Calculations on a Ga atom occupying an In lattice site (Ga<sub>In</sub>) in NbVInC in P-3m1 (x_Ga = 12.5%) with HSE yield an average DOS within approximately ±0.4 eV of the Fermi level of 0.400 states/eV per atom.

With GGA-PBEsol, we obtain for an Ag atom occupying a Ti lattice site (Ag<sub>Ti</sub>) in Ti<sub>2</sub>Pd<sub>3</sub> in C2/m (1-in-12 replacement) an average DOS within approximately ±0.4 eV of the Fermi level of 0.816 states/eV per atom.

With r²SCAN, we obtain for a neutral Zr vacancy defect (Va<sub>Zr</sub>) in Zr<sub>2</sub>V<sub>3</sub>Ir in P6<sub>3</sub>/mmc (simulation box of 36 atoms) an average DOS within approximately ±0.4 eV of the Fermi level of 1.090 states/eV per atom.

Calculations on Cs<sub>2</sub>NbSBr<sub>5</sub> in I4mm with HSE yield a theoretical largest gap near E<sub>F</sub> of 2.420 eV and a theoretical highest occupied to lowest unoccupied eigenvalue gap of 2.420 eV.